GeSiN2O in Cc by r²SCAN+D3(BJ) (remark: doubtful: it includes the strain energy of another functional's geometry) => energy relative to the Cm order 7.586 meV/atom
ordered Al0.5Ga0.5As in #26 by PET-MAD-S 1.6+D3(BJ) (machine-learned potential) => energy relative to the Cm order 0.526 meV/atom
ordered HgS0.5Se0.5 in #31 by PET-OMat-S (machine-learned potential) => energy relative to the Cm order -0.573 meV/atom
GaAl2P3 in #36, Cmc21 order with 56% unlike pairs by GFN1-xTB (tight binding) => energy relative to the Cm order -4.842 meV/atom